BaSrHfS4 (Cmmm, No. 65); DFT (PBEsol); formation energy from the elements -1.93 eV/atom